Computed values

At the DFT-PBEsol level, the band of the Si-O stretch of O bonded to Ru and Si (mixed with the motion of the slab's own bonds; one mode per cell) at the reacting site after the step O-H* + Ru(EtCp)(dmpd) → O-Ru(dmpd)* + EtCpH (dmpd = 2,4-dimethylpentadienyl) on SiO₂(101) (α-cristobalite, 4.9 single silanols/nm²) (in-plane cell area of 1.6 nm²) (remark: such values missed their lab check in r2SCAN+rVV10; the product may have lower forms) shows an ω_harm of 1054 cm^-1.